DFT results

crystal, case, theory, remark, result
Ga2O3 in the amorphous phase, "Ga atom (bonded to 5 O; 3.82 Å from the defect) at interstitial H (charge -1; as a hydroxyl; nearest metals Ga at 2.4 Å, Ga at 2.4 Å, Ga at 2.9 Å, Ga at 3.3 Å and Ga at 3.4 Å)", LAK on r2SCAN geometries, such values missed their lab check; a learned potential made the glass; metals trap two of the electrons; includes a lasting rearrangement of the glass, quadrupole coupling C_Q of ⁷¹Ga -24.7 MHz
amorphous 1:3:2 indium-gallium-zinc oxide, "Ga atom (bonded to 4 O; 2.95 Å from the defect) at an O vacancy (charge +2; the missing O was bonded to 2 In, 1 Ga and 1 Zn; nearest metals Zn at 2.2 Å, In at 2.3 Å, In at 2.3 Å, Ga at 2.9 Å and Ga at 3.2 Å)", DFT (r2SCAN), such values missed their lab check; a learned potential made the glass, quadrupole coupling C_Q of ⁷¹Ga 43.1 MHz; field-gradient asymmetry η 0.54
amorphous 1:4:1 indium-gallium-zinc oxide, "Ga atom (bonded to 5 O; to 4 O without the defect; 1.63 Å from the defect) at an O vacancy (charge +2; the missing O was bonded to 2 Ga and 1 Zn; nearest metals Ga at 1.6 Å, Ga at 2.4 Å, Zn at 2.7 Å, Ga at 3.0 Å and Ga at 3.5 Å)", DFT (r2SCAN), such values missed their lab check; a learned potential made the glass; includes a lasting rearrangement of the glass, quadrupole coupling C_Q of ⁷¹Ga 9.2 MHz; field-gradient asymmetry η 0.82
a-In-Ga-O (cation ratio In:Ga = 1:1), "Ga atom (bonded to 4 O; 2.92 Å from the defect) at interstitial H (charge -1; as a hydroxyl; nearest metals Ga at 2.6 Å, In at 2.7 Å, In at 2.9 Å, In at 2.9 Å and Ga at 2.9 Å)", DFT (r2SCAN), "such values missed their lab check; a learned potential made the glass; metals trap two of the electrons, and in HSE06 such forms are almost never as stable as charge +1", quadrupole coupling C_Q of ⁷¹Ga -34.3 MHz; field-gradient asymmetry η 0.63
a-Ga-Zn-O (cation ratio Ga:Zn = 1:2), "Ga atom (bonded to 5 O; 3.68 Å from the defect) at interstitial H (charge +1; as a hydroxyl; nearest metals Zn at 2.3 Å, Zn at 2.5 Å, Ga at 2.6 Å, Zn at 2.8 Å and Ga at 2.9 Å)", LAK on r2SCAN geometries, such values missed their lab check; a learned potential made the glass; includes a lasting rearrangement of the glass, quadrupole coupling C_Q of ⁷¹Ga -25.8 MHz
a-Ga-Zn-O (cation ratio Ga:Zn = 5:1), "Ga atom (bonded to 4 O; 3.93 Å from the defect) at interstitial H (charge -1; as a hydroxyl; nearest metals Ga at 2.4 Å, Ga at 2.5 Å, Ga at 2.5 Å, Ga at 2.7 Å and Ga at 2.9 Å)", LAK on r2SCAN geometries, such values missed their lab check; a learned potential made the glass; metals trap two of the electrons; includes a lasting rearrangement of the glass, quadrupole coupling C_Q of ⁷¹Ga -10.3 MHz
amorphous 2:3:1 indium-gallium-zinc oxide, "Ga atom (bonded to 4 O; 3.51 Å from the defect) at interstitial H (charge -1; as a hydroxyl; nearest metals Zn at 2.3 Å, Zn at 2.4 Å, Ga at 2.5 Å, Ga at 2.6 Å and Zn at 2.7 Å)", HSE06 on r2SCAN geometries, "such values missed their lab check; a learned potential made the glass; metals trap two of the electrons, and in HSE06 such forms are almost never as stable as charge +1", quadrupole coupling C_Q of ⁷¹Ga -15.7 MHz
a-In-Ga-O (cation ratio In:Ga = 1:5), "Ga atom (bonded to 4 O; to 5 O without the defect; 2.13 Å from the defect) at an O vacancy (charge +2; the missing O was bonded to 3 Ga; nearest metals Ga at 2.1 Å, Ga at 2.3 Å, Ga at 2.7 Å, Ga at 2.7 Å and Ga at 3.8 Å)", DFT (r2SCAN), such values missed their lab check; a learned potential made the glass, quadrupole coupling C_Q of ⁷¹Ga -19.3 MHz; field-gradient asymmetry η 0.68
a-Ga-Zn-O (cation ratio Ga:Zn = 1:1), "Ga atom (bonded to 4 O; 3.75 Å from the defect) at an O vacancy holding one H (charge -1; as H on metal; the missing O was bonded to 2 Ga and 1 Zn; nearest metals Ga at 1.8 Å, Ga at 1.8 Å, Zn at 2.4 Å, Zn at 3.0 Å and Zn at 3.3 Å)", LAK on r2SCAN geometries, "such values missed their lab check; a learned potential made the glass; metals trap two of the electrons; the sign means little, as η is near 1", quadrupole coupling C_Q of ⁷¹Ga -14.7 MHz
amorphous 1:3:6 indium-gallium-zinc oxide, "Ga atom (bonded to 4 O; 2.59 Å from the defect) at interstitial H (charge +1; as a hydroxyl; nearest metals Zn at 2.4 Å, Zn at 2.4 Å, Zn at 2.5 Å, Ga at 2.6 Å and Zn at 2.6 Å)", HSE06 on r2SCAN geometries, "such values missed their lab check; a learned potential made the glass; the sign means little, as η is near 1", quadrupole coupling C_Q of ⁷¹Ga 11.1 MHz
amorphous 3:2:1 indium-gallium-zinc oxide, "Ga atom (bonded to 5 O; 3.26 Å from the defect) at an O vacancy with one H 6.8 Å away (charge +1; as H on metal; the missing O was bonded to 2 In, 1 Ga and 1 Zn; the metals nearest to the vacant site are Zn at 1.9 Å, In at 1.9 Å, Ga at 2.3 Å, In at 2.5 Å and In at 3.4 Å)", HSE06 on r2SCAN geometries, such values missed their lab check; a learned potential made the glass; includes a lasting rearrangement of the glass, quadrupole coupling C_Q of ⁷¹Ga 10.2 MHz
a-Ga-Zn-O (cation ratio Ga:Zn = 1:5), "Ga atom (bonded to 4 O; 3.80 Å from the defect) at an O vacancy (charge 0; the missing O was bonded to 1 Ga and 2 Zn; nearest metals Zn at 1.6 Å, Zn at 1.6 Å, Ga at 1.6 Å, Zn at 3.2 Å and Zn at 3.4 Å)", DFT (r2SCAN), such values missed their lab check; a learned potential made the glass, quadrupole coupling C_Q of ⁷¹Ga 10.1 MHz; field-gradient asymmetry η 0.39
amorphous In-Ga oxide (In:Ga = 3:1), "Ga atom (bonded to 5 O; 2.56 Å from the defect) at interstitial H (charge -1; as H on metal; nearest metals Ga at 1.7 Å, In at 2.0 Å, Ga at 2.6 Å, In at 3.6 Å and Ga at 3.7 Å)", LAK on r2SCAN geometries, such values missed their lab check; a learned potential made the glass; usually not the lowest form at this charge, quadrupole coupling C_Q of ⁷¹Ga -27.2 MHz
a-Ga-Zn-O (cation ratio Ga:Zn = 2:1), "Ga atom (bonded to 4 O; 2.49 Å from the defect) at interstitial H (charge -1; as a hydroxyl; nearest metals Zn at 2.3 Å, Ga at 2.4 Å, Ga at 2.5 Å, Zn at 2.6 Å and Ga at 3.3 Å)", LAK on r2SCAN geometries, such values missed their lab check; a learned potential made the glass; it may ionize in a larger cell; metals trap two of the electrons, quadrupole coupling C_Q of ⁷¹Ga 12.0 MHz
amorphous 1:2:1 indium-gallium-zinc oxide, "Ga atom (bonded to 5 O at 1.86 to 1.98 Å), quenched sample no. 8, free of defects", LAK on r2SCAN geometries, such values missed their lab check; a learned potential made the glass, quadrupole coupling C_Q of ⁷¹Ga 11.7 MHz
amorphous InGaZnO4 quenched at 3 K/ps, "Ga atom (bonded to 4 O at 1.82 to 1.88 Å) (the lower in coupling of 2 such), quenched sample no. 6, free of defects", LAK on r2SCAN geometries, "such values missed their lab check; a learned potential made the glass; the sign means little, as η is near 1", quadrupole coupling C_Q of ⁷¹Ga 10.5 MHz
a-In-Ga-O (cation ratio In:Ga = 2:1), "Ga atom (bonded to 5 O; 3.96 Å from the defect) (the lower in coupling of 2 such) at an O vacancy (charge +2; the missing O was bonded to 4 In; nearest metals In at 2.2 Å, In at 2.4 Å, In at 2.6 Å, In at 2.7 Å and In at 3.5 Å)", HSE06 on r2SCAN geometries, such values missed their lab check; a learned potential made the glass, quadrupole coupling C_Q of ⁷¹Ga -28.9 MHz
a-In-Ga-O (cation ratio In:Ga = 1:2), "Ga atom (bonded to 4 O; 3.88 Å from the defect) at an O vacancy (charge 0; the missing O was bonded to 1 In and 2 Ga; nearest metals Ga at 1.2 Å, In at 2.2 Å, Ga at 2.6 Å, Ga at 2.8 Å and Ga at 3.5 Å)", HSE06 on r2SCAN geometries, such values missed their lab check; a learned potential made the glass, quadrupole coupling C_Q of ⁷¹Ga 20.7 MHz
amorphous 2:1:1 indium-gallium-zinc oxide, "Ga atom (bonded to 4 O; 2.52 Å from the defect) at an O vacancy holding one H (charge -1; as H on metal; the missing O was bonded to 3 In and 1 Zn; nearest metals In at 1.8 Å, In at 2.1 Å, Zn at 2.2 Å, In at 2.3 Å and Ga at 3.2 Å)", LAK on r2SCAN geometries, "such values missed their lab check; a learned potential made the glass; it may ionize in a larger cell; metals trap two of the electrons, and in HSE06 such forms are almost never as stable as charge +1", quadrupole coupling C_Q of ⁷¹Ga 16.7 MHz
amorphous 5:1:3 indium-gallium-zinc oxide, "Ga atom (bonded to 4 O; 3.63 Å from the defect) at interstitial H (charge -1; as H on metal; nearest metals Zn at 1.7 Å, In at 1.9 Å, Zn at 2.5 Å, Ga at 2.9 Å and In at 3.2 Å)", LAK on r2SCAN geometries, such values missed their lab check; a learned potential made the glass; usually not the lowest form at this charge, quadrupole coupling C_Q of ⁷¹Ga 13.9 MHz
amorphous 2:1:2 indium-gallium-zinc oxide, "Ga atom (bonded to 5 O; 3.66 Å from the defect) at interstitial H (charge -1; as H on metal; nearest metals In at 1.8 Å, In at 2.2 Å, Ga at 2.7 Å, Zn at 2.8 Å and Ga at 2.9 Å)", LAK on r2SCAN geometries, such values missed their lab check; a learned potential made the glass; usually not the lowest form at this charge, quadrupole coupling C_Q of ⁷¹Ga 10.1 MHz